{"compound": "EtSH adsorbed on fluorinated monoclinic ZrO2(001), with 7.5 bridging F per nm²", "system": "coverage 0.93 per nm², intact", "method": "r²SCAN+rVV10", "net atoms-in-molecules (Bader) charge on the adsorbate [e]": 0.12, "VL shift upon adsorption [eV]": -0.59}
{"compound": "SiH2I2 adsorbed on Si-terminated PtSi(011) (axes b < a < c) precovered with 4.4 PF3 per nm²", "system": "1.58 nm² cell", "method": "rev-vdW-DF2", "remark": "the layer has a lower arrangement that the search missed; the search may have missed a lower arrangement of the layer", "net QTAIM charge on the adsorbate [e]": 0.04, "work function change upon adsorption, ΔΦ [eV]": 0.24, "ω_max of the adsorbate (harmonic) [cm⁻¹]": 2195}
{"compound": "SiH2F/CoSi2(110) with mixed Co/Si termination", "method": "rev-vdW-DF2", "net QTAIM charge on the adsorbate [e]": -0.03, "work function shift on adsorption at 1 adsorbate per 1.21 nm² [eV]": -0.01, "ω_max of the adsorbate (harmonic) [cm⁻¹]": 2171}
{"compound": "SiHCl2 on Si-terminated NbSi2(10-12) with 6.5 Br atoms per nm² preadsorbed", "system": "1.53 nm² cell", "method": "rev-vdW-DF2", "remark": "the surface itself rearranges", "net QTAIM charge on the adsorbate [e]": -0.31, "work function change upon adsorption, ΔΦ [eV]": 0.14, "ω_max of the adsorbate (harmonic) [cm⁻¹]": 2138}
{"compound": "MoO2Cl2 adsorbed on fluorinated anatase TiO2(001), with 4.7 terminal F per nm²", "system": "coverage 0.78 per nm², intact", "method": "r²SCAN+rVV10", "remark": "the real surface's reconstruction is left out", "net atoms-in-molecules (Bader) charge on the adsorbate [e]": -0.05, "VL shift upon adsorption [eV]": -0.28}
{"compound": "N2 on the bare (10-10) surface of wurtzite ZnO", "system": "coverage 0.75 per nm², intact", "method": "r²SCAN+rVV10", "net atoms-in-molecules (Bader) charge on the adsorbate [e]": 0.01, "VL shift upon adsorption [eV]": -0.22}
{"compound": "hydrogen adatom on iodine-precovered molybdenum (321) (5.4 × 10¹⁴ I atoms/cm²)", "system": "1.11 nm² cell", "method": "rev-vdW-DF2", "net QTAIM charge on the adsorbate [e]": -0.43, "work function change upon adsorption, ΔΦ [eV]": 0.00, "ω_max of the adsorbate (harmonic) [cm⁻¹]": 1231}
{"compound": "PH3 adsorbed on zinc-blende ZnS(110), with one H2S for each top Zn, a third of them split into SH and H", "system": "coverage 0.82 per nm², intact", "method": "r²SCAN+rVV10", "net atoms-in-molecules (Bader) charge on the adsorbate [e]": 0.01, "VL shift upon adsorption [eV]": -0.16}
{"compound": "SiH2Cl adsorbed on Co/Si-terminated CoSi(100) precovered with 4.3 PF3 per nm²", "system": "1.17 nm² cell", "method": "rev-vdW-DF2", "net QTAIM charge on the adsorbate [e]": 0.09, "work function change upon adsorption, ΔΦ [eV]": 0.20, "ω_max of the adsorbate (harmonic) [cm⁻¹]": 2167}
{"compound": "CHCHCHCCHCH adsorbed on Rh(100)", "method": "rev-vdW-DF2", "net QTAIM charge on the adsorbate [e]": -0.58, "work function shift on adsorption at 1 adsorbate per 1.16 nm² [eV]": -0.70, "ω_max of the adsorbate (harmonic) [cm⁻¹]": 3013}
{"compound": "adsorbed Cl atom on Si-terminated tetragonal WSi2(112) in the presence of preadsorbed Br (6.4 atoms nm⁻²)", "system": "1.24 nm² cell", "method": "rev-vdW-DF2", "remark": "the surface itself rearranges; the layer rearranges into a higher form than its reference, and a lower one may exist; the layer has a lower arrangement that the search missed", "net QTAIM charge on the adsorbate [e]": -0.71, "work function change upon adsorption, ΔΦ [eV]": -0.08, "ω_max of the adsorbate (harmonic) [cm⁻¹]": 344}
{"compound": "atomic H adsorbed on Ru(10-15) precovered with 7.4 CH3 per nm²", "system": "1.35 nm² cell", "method": "rev-vdW-DF2", "net QTAIM charge on the adsorbate [e]": -0.23, "work function change upon adsorption, ΔΦ [eV]": 0.00, "ω_max of the adsorbate (harmonic) [cm⁻¹]": 1153}